Simulation summary

Crystal, Symmetry, Functional, Result
trigonal NiPa2O6, #150, r2SCAN+U, crystallographic density Dx 8.46 g/cm³; energy relative to competing phases 23 meV atom⁻¹
hexagonal Sr2Th3Sn3C, #193, r2SCAN, crystallographic density Dx 7.87 g/cm³; energy relative to competing phases 24 meV atom⁻¹; atomization energy per atom 4.97 eV per atom; electronic density of states at the Fermi level N(EF) 0.11 per eV per atom